First-principles data

AgSbTe2 [I41/amd], substitutional Pb impurity at the Sb site, 1 in 8 by r2SCAN (remark: doubtful) => substitution energy E_sub -0.7 eV
(100) Y5SbBi4 surface [Immm], 4.4 Å film by PBEsol => ionization potential 4.2 eV
RbK3In4Sb4H4 [R3m] by HSE06 => ΔE_f -0.3 eV/atom
(010) Cu2NiO3 surface [Pmmn], 4.7 Å film by r2SCAN (remark: not the ground state; doubtful) => magnetization M 0.4 μB/atom
VTaC2 [P3], neutral interstitial C, 36-atom cell, from the pure elements by PBEsol => formation enthalpy -0.4 eV
(110) half-Heusler HfPtPb surface [F-43m], 4.5 Å film by r2SCAN+SOC => ionization potential 4.0 eV
CdInGaGeN4 [I-4] by r2SCAN => calculated bandgap energy 0.9 eV
Fe4TeSe3S4 [Cm] by r2SCAN => average distance between Se and its 4 nearest neighbours 2.379 Å, average distance between Te and its 4 nearest neighbours 2.451 Å
(110) V2FeGa surface [Ama2], 7.5 Å film by PBEsol => surface formation energy 2.7 J/m2
Os4Si3Ge [R3] by r2SCAN => ΔE_f -0.3 eV/atom
MgZn3S4 [Pmm2], substitutional Se impurity at the S site (next to 2 Mg and 2 Zn), 1 in 16 by PBEsol => substitution energy E_sub 0.5 eV
Pb2HgSnSe4 [P2/m] by PET-MAD-S 1.6 (machine-learned potential) => compression modulus 51 GPa
(001) Ba2Si surface [Pnma], 5.0 Å film by HSE06 => conduction band minimum below the vacuum level 1.7 eV
Pd3Cd [P63/mmc] by PBEsol => ΔE_f -0.2 eV/atom
Ba2NiGe [R3m], neutral Ba vacancy (site 2 of 2), 28-atom cell by PBEsol => DOS within ~0.4 eV of E_F 0.884 states/eV per atom
Sc4Al3N7 [Cm], C substituting for N (site 4 of 7), 1 in 21 by r2SCAN => substitution energy E_sub 4.3 eV
Tl2SeSO4F2 [Pm] by PBEsol => ΔE_f -1.3 eV/atom
(10-10) 2H-CuAlO2 surface, 7.4 Å film by HSE06 => average nearest-neighbour interatomic distance 1.849 Å, film thickness measured between the outermost atomic centers 6.743 Å, shortest interatomic distance 1.809 Å
HfTiAs [I4/mmm] by r2SCAN => compression modulus 152 GPa
(100) V5Sn surface [Cmmm], 8.7 Å film by PBEsol => workfunction 4.8 eV
(100) TiNb4 surface [C2/m], 13.4 Å film by r2SCAN+D3(BJ)-ATM => DOS within ~0.2 eV of E_F 1.267 states/eV per atom
MgCd2S2Te [P3m1] by HISS+SOC => electron effective mass 0.20 m0
Ta3RhCo8 [P2/m], substitutional vanadium impurity at the Ta site (next to 12 Co), 1 in 6 by PET-OMat-S (machine-learned potential) => substitution energy E_sub 0.5 eV
TiBr2 [C2/m], nanosheet, 4 layers by TASK => conduction band minimum below the vacuum level 4.0 eV